tetragonal Y5MgGa4 (P4/mmm) by DFT-r2SCAN => ε″ (interband, 0.5 eV) 17, ε″ (interband, 0.75 eV) 18, ε″ (interband, 1 eV) 30, ε″ (interband, 1.25 eV) 46, ε″ (interband, 1.5 eV) 39, ε″ (interband, 2 eV) 28
tetragonal HfZrGe2Sb2 (P4mm) by DFT-r2SCAN => ε″ (interband, 3 eV) 20, ε″ (interband, 5 eV) 15
SrLa3Pd8 (P3m1) by DFT-r2SCAN => ε″ (interband, 3 eV) 16, ε″ (interband, 5 eV) 7.8
orthorhombic Ga3Al (Imm2) by DFT-r2SCAN => ε″ (interband, 3 eV) 2.7, ε″ (interband, 5 eV) 0.74